Simulation summary

According to HSE06, Sn on Ga's site with added H near the interface of amorphous Al2O3 on amorphous InGa3Zn2O8 (6.3 Å into the amorphous InGa3Zn2O8 from interface 1) (remark: one site in one model; this method missed its lab check) has an isotropic part of the 119Sn hyperfine tensor at the atom with the largest spin, charge state +1 of -10514.0 MHz.